Calculated properties

Zn2GeSiP4 [I-4, No. 82], hole transport
functional: HSE06 with spin–orbit coupling
Seebeck coefficient at 900 K and a carrier concentration of 1e+18 cm⁻³: 690 uV/K
Seebeck coefficient at 900 K and a carrier concentration of 1e+19 cm⁻³: 492 uV/K
Seebeck coefficient at 900 K and a carrier concentration of 1e+20 cm⁻³: 298 uV/K
Seebeck coefficient at 900 K and a carrier concentration of 1e+21 cm⁻³: 126 uV/K

V2O11Se2 [C2/c, No. 15], T = 300 K
functional: r2SCAN meta-GGA
median phonon mean free path for heat conduction: 24 nm
v_median of heat-carrying phonons: 2.5 km/s
median τ of heat-carrying phonons: 8.0 ps